Task: estimate the hybrid DFT (HSE06) result for SrAu5Zn (I-4m2, #119).
Answer: density of states N(E) averaged over approximately E_F ± 0.2 eV 0.326 states/eV per atom